DFT results

| Crystal | Symmetry | Functional | Resistivity times mean free path along worst axis [×10⁻¹⁶ Ω m²] | Spin polarisation of current [%] |
|---|---|---|---|---|
| Ni12Cr3V | P4/mmm | r2SCAN | 19.9 | 27 |